| Crystal | Case | Functional | Remark | ⁷¹Ga quadrupole coupling constant (C_Q) [MHz] |
|---|---|---|---|---|
| amorphous InGaO_x (In/Ga = 1/2) | Ga atom (bonded to 4 O; 3.52 Å from the defect) at interstitial H (charge -1; as a hydroxyl; nearest metals Ga at 2.5 Å, In at 2.7 Å, Ga at 3.1 Å, In at 3.2 Å and Ga at 3.2 Å) | LAK on r2SCAN geometries | such values missed their lab check; a learned potential made the glass; the structure isn't a minimum in HSE06; metals trap two of the electrons, and in HSE06 such forms are almost never as stable as charge +1; includes a lasting rearrangement of the glass | 21.3 |